When C14 ScOs2 is calculated with DFT (r2SCAN), the calculated density is 14.26 g/cm^3, the E_coh per atom is 7.18 eV atom⁻¹ and the density of states at the Fermi energy is 0.88 per eV per atom.
When Tm2O3 in Pmn21 is calculated with DFT (r2SCAN), the calculated density is 9.60 g/cm^3. As measured, Tm2O3 (cubic, Ia-3) has a density of 8.77 g/cm³.